Task: estimate the EAM (force field) result for Fe3Mo3Co [I4mm].
Answer: mixing enthalpy with respect to I4/mmm Fe6Co and I4/mmm Mo6Co -61.41 meV/atom

Q: What does PET-OMAD-S (machine-learned potential) give for Cu substituting for Ru in VRuCoSi3 [R3m] (1 in 4)?
A: The substitution energy is 0.68 eV.

Task: estimate the HSE06 result for the (10-10) surface of Y3PtGa3Sn2 [P-62m] (18.8 Å film) (remark: doubtful: it includes the strain energy of another functional's geometry).
Answer: surface energy σ 0.71 J m⁻²

Task: estimate the OFR2 result for W on the Nb site in Nb1 Si4 Ti1 [C2/m, no. 12] (16.7% W doping).
Answer: electronic density of states near the Fermi level (within about 0.4 eV) 0.417 states/eV per atom